S6TiW2 (space group No. 187); HSE; DOS within ~0.2 eV of EF 0.098 states/eV per atom
L12 Pt3Ge (space group Pm-3m); HISS; stiffness matrix element C44 69.75 GPa; ν_VRH 0.393; vL (polycrystal) 4.186 km/s; aggregate shear-wave velocity VS 1.758 km/s; Debye temperature derived from elastic moduli 240.6 K
BaIrPb (space group P4/nmm); LDA; DOS within ~0.2 eV of EF 0.674 states/eV per atom
PbPd7 (space group No. 225); r²SCAN; ν_VRH 0.397; vL (polycrystal) 4.137 km/s; aggregate shear-wave velocity VS 1.711 km/s; Debye temperature derived from elastic moduli 229.5 K